ZnSnSeO₆ (space group P312) was studied in DFT-PBEsol, where its bulk modulus equals 137 GPa.
Within DFT-PBEsol, CoNi2InSb (space group P3m1) is found to have a bulk modulus of 147 GPa.